DFT results

Task: estimate the HSE06 ΔSCF on r2SCAN geometries result for Cu substituting for Ga complexed with the As vacancy in zinc-blende gallium arsenide (F-43m) (charge +1, atom: As with 1 Cu at 2.30 Å and 3 Ga at 2.41 to 2.44 Å, 2.3 Å from the defect) (remark: such values missed their lab check; one k-point can split like atoms by about 0.3 eV).
Answer: binding-energy shift of the As 3d photoemission peak from its position in the defect-free material -0.32 eV

Q: What does r2SCAN ΔSCF on HSE06 geometries give for an As atom (bonded to 2 Ga at 2.44 to 2.47 Å and 1 In at 2.63 Å; 1.6 Å from the defect's centre; 0.6 Å into the In0.5Ga0.5As from the interface) at an As dangling bond (backed by two Ga and one In) with added F (charge -2; 1.7 Å into the In0.5Ga0.5As from the interface) in a stack of Al2O3 on In0.5Ga0.5As(110) (remark: atoms' shifts narrowly missed their lab check; one small model of the interface; the alloy is an ordered stand-in; the passivant doesn't stay bonded at the defect; the defect has rebonded away from its first site)?
A: The defect-induced shift in the As 3d binding energy of the same atom is -1.46 eV.